Calculated properties

1. antipolar Pbca-ZrO$_{2}$ with 6.25% of the host cations replaced by sodium and 4.69% of the oxygen sites left vacant to compensate, fully relaxed Zr$_{30}$Na$_{2}$O$_{61}$ supercell, one special quasi-random structure: r2SCAN+rVV10 (remark: not checked against measurements) shortest edge of the pseudocubic cell 5.031 Å, middle edge of the pseudocubic cell 5.134 Å, longest edge of the pseudocubic cell 5.249 Å
2. the reaction Ru(CH3C(O)CHC(CH2)O)(acac)(CO)2* → Ru(acac)(CO)2* + CH3C(O)CHC(CH2)O* on Ru(0001), acac: acetylacetonate: harmonic transition-state theory on r2SCAN+rVV10//rev-vdW-DF2 (remark: the same calculation in rev-vdW-DF2 missed its lab check on barriers; the barrier may be far too high, as the top wasn't joined to the reactant; no saddle, as the path falls straight to the products) log10 of the forward rate constant in s⁻¹ (200 °C) 6.7, log10 of the forward rate constant in s⁻¹ (300 °C) 7.7, log10 of the forward rate constant in s⁻¹ (400 °C) 8.5